First-principles data

With PBEsol ΔSCF on r2SCAN+rVV10 geometries, we obtain for a surface O atom (bonded to 3 Al; accepting an H bond from O; 2.9 Å below the adsorbate-free surface's top heavy atom) beside intact adsorbed TiBr4 on non-crystalline Al₂O₃ carrying 7.2 OH per nm² of surface (at a coverage of 0.90/nm²) (remark: its lab check passed, but had no case like this; one small patch, and a learned potential made the glass; the surface is metastable, as it has a lower form; partly dissociated, with a bond stretched by over 18%; a bond of the surface opens) an O 1s BE (vs. E_vac of the adsorbate-free surface, one-point calibration to experiment) of 536.11 eV and an O 1s core-level shift with respect to the substrate line of 0.07 eV.
Calculations on the gas-phase dissociation TaHF⁻ → TaH⁻ + F with ωB97M-V//ωB97X-D3(BJ) (remark: not checked against measurements) yield a ΔE_diss(0 K) of 6.74 eV.
With scalar-relativistic r2SCAN, we obtain for the O–Ga pair (neutral atoms, isolated) (lowest-energy electronic solution found, vs. two non-interacting atoms) (remark: not checked against measurements) an energy relative to the separated atoms at R = 0.9 Å of 55.34 eV, an energy relative to the separated atoms at R = 1 Å of 30.73 eV, an energy relative to the separated atoms at R = 1.1 Å of 15.42 eV, an energy relative to the separated atoms at R = 1.2 Å of 6.164 eV, an energy relative to the separated atoms at R = 1.3 Å of 0.772 eV and an energy relative to the separated atoms at R = 1.4 Å of -2.212 eV.
Calculations on gaseous ReO2Cl (name: chlorodioxorhenium) with binary-encounter-Bethe (BEB) theory on Hartree-Fock orbitals with an ωB97M-V threshold (remark: not checked against measurements; Hartree-Fock's electronic state may differ from DFT's) yield a k_ion (Maxwellian electrons, kBT = 2 eV) of 1.2e-16 m³/s, a k_ion (Maxwellian electrons, kBT = 3 eV) of 1.2e-15 m³/s, a k_ion (Maxwellian electrons, kBT = 5 eV) of 8.8e-15 m³/s and a k_ion (Maxwellian electrons, kBT = 10 eV) of 5.3e-14 m³/s.
Calculations on oxygen vacancy near the a-SiO₂/a-InGaZnO₄ interface (interface 2, depth 4.3 Å into a-InGaZnO₄, 4 zinc neighbors) with HSE (remark: one site in one model; shallow levels aren't counted; a nearby site is lower; a lower state of another sort isn't counted; a lower structure may be missing) yield a stable defect charge from VBM to CBM of amorphous InGaZnO₄ of 2 e.
With r²SCAN, we obtain for the N_C–Oᵢ complex in 4H-SiC (4H polytype, charge +1, on the C site with 4 Si at 1.88 to 1.90 Å, atom: N with 4 Si at 1.82 to 2.03 Å and 1 O at 2.25 Å, part of the defect) a ground-state Bader charge of N of -2.28 e.
Calculations on the gas-phase protolysis Pt(CH3)2(cod) + HCl → Pt(CH3)(cod)Cl + CH4 (cod: 1,5-cyclooctadiene) with transition-state theory with Eckart tunneling on PW6B95-D3(BJ)//ωB97X-D3(BJ) (remark: the same calculation in ωB97M-V missed its lab check on rates) yield a log10 of the high-pressure-limit rate constant (cm³ molecule⁻¹ s⁻¹) at 100 °C of -19.8, a log10 of the high-pressure-limit rate constant (cm³ molecule⁻¹ s⁻¹) at 200 °C of -18.5, a log10 of the high-pressure-limit rate constant (cm³ molecule⁻¹ s⁻¹) at 300 °C of -17.7 and a log10 of the high-pressure-limit rate constant (cm³ molecule⁻¹ s⁻¹) at 400 °C of -17.0.
With r2SCAN ΔSCF on HSE06 geometries, we obtain for an N atom (bonded to 3 Ga at 1.88 Å; 5.6 Å from the defect's centre; 0.8 Å into the Al0.25Ga0.75N from the interface at the N face (000-1) of Al0.25Ga0.75N) at an N vacancy (charge -1; 2.3 Å into the amorphous Si3N4 from the interface at the N face (000-1) of Al0.25Ga0.75N) in a stack of Si3N4 on the polar faces of Al0.25Ga0.75N (remark: atoms' shifts narrowly missed their lab check; one small model of the interface; includes a wider rearrangement of the stack; a bond of the stack has broken) a N 1s core-level shift relative to the mean binding energy inside defect-free Al₀.₂₅Ga₀.₇₅N of -0.90 eV.